First-principles data

indium gallium oxide (amorphous, 2 In per 1 Ga), O atom (neighbours Ga at 1.91 Å (which has 4 O), Ga at 1.98 Å (5 O), In at 2.27 Å (6 O), In at 2.40 Å (3 O); 2.51 Å from the defect) at an O vacancy with one H 2.6 Å away (charge -1; as H on metal; the missing O was bonded to 2 In and 1 Ga; the metals nearest to the vacant site are In at 1.4 Å, In at 1.9 Å, Ga at 2.2 Å, In at 3.4 Å and In at 3.4 Å)
functional: DFT (r2SCAN)
remark: such values missed their lab check; a learned potential made the glass; metals trap two of the electrons, and in HSE06 such forms are almost never as stable as charge +1
oxygen-17 quadrupolar coupling C_Q: -4.43 MHz
η_Q: 0.59